With r2SCAN+rVV10, we obtain for polar orthorhombic ZrO2(100) covered by cubic TaC(100) a shortest nearest-neighbour distance across the interface of 2.07 Å and an interface dipole potential of -0.69 eV.